Computed values

formula & space group & case & method & substitution energy [eV] \\
\hline
O8 Ti1 Zr3 & Fmm2 & N_O (3-fold site), on 1 of 16 sublattice sites & r2SCAN meta-GGA & 5.1 \\